DFT results

[PET-OMat-S (machine-learned potential)] Ca₂Pd₂Al₂SiGe (Pm), (1+1) SL: formation energy per atom = -0.60 eV per atom
[r2SCAN] AgCu6In (P-6m2): formation energy per atom = 0.04 eV per atom
[mBEEF] Cu₁₀AlIn (P6̄2m), (1+1) SL: electronic density of states near the Fermi level (within about 0.4 eV) = 0.271 states/eV per atom
[AM05] MgCdSe₂ (C2/m): calculated electronic band gap = 0.26 eV
[r2SCAN] TaVNi₆ (P2₁/m), (2+2) SL: formation energy per atom = -0.26 eV per atom
[LDA+SOC] LaGaTeSe (Pm), (2+2) SL (remark: doubtful): average electron effective mass = 0.61 m₀
[r2SCAN] Sr₂Ni₂Cu₂SiGe (P3m1), (1+1) SL: electronic density of states near the Fermi level (within about 0.4 eV) = 0.447 states/eV per atom
[r2SCAN] Ta₆AlGa (C2/m), (2+2) SL: mean bond length at the Al site for 12-fold coordination = 2.915 Å, mean bond length at the Ga site for 12-fold coordination = 2.912 Å
[PBEsol] Mn₂CoNiSi₂ (P2₁/c), (2+2) SL: magnetization M = 0.95 Bohr magnetons per atom
[PBEsol] Co4Ag (R-3m): formation energy per atom = 0.23 eV per atom
[r2SCAN] PdAg₂Au₂ (Pmmm), (1+1) SL: volume per atom = 16.8 Å³ per atom
[PET-OMat-S (machine-learned potential)] RuWCo2 (P2/m), 4 + 4 superlattice: Hill shear modulus = 102.8 GPa, Young's modulus E in the Hill approximation = 271.3 GPa, Poisson's ratio νH in the Hill approximation = 0.319, polycrystalline longitudinal sound velocity = 5.402 km/s, S-wave velocity of the polycrystalline material = 2.785 km/s, Debye temperature ΘD from the average sound velocity = 398.8 K
[PBEsol] MgCdZn2Se4 (Pmm2): average electron effective mass = 0.11 m₀
[rev-vdW-DF2] ZrMnCoPb (F4̄3m) (remark: not the ground state; doubtful: it includes the strain energy of another functional's geometry): formation energy per atom = 0.11 eV per atom
[r2SCAN] Ti₂TaMoCu₂ (P2₁/m), (2+2) SL: electronic density of states near the Fermi level (within about 0.4 eV) = 0.699 states/eV per atom
[EAM (force field)] Zr₂Ti₂Ag (Cmmm), (1+1) SL: bulk modulus = 103 GPa